Calculated properties

compound & space group & functional & C44 [GPa] & Poisson's ratio ν_H in the Hill approximation & polycrystalline P-wave velocity [km/s] & transverse acoustic velocity v_T in polycrystalline form [km/s] & Θ_D (elastic) [K] \\
\hline
tetragonal BaPbHf2O6 & P4/mmm & MACE-MPA-0 (machine-learned potential) & 79.87 & 0.273 & 5.643 & 3.154 & 427.4 \\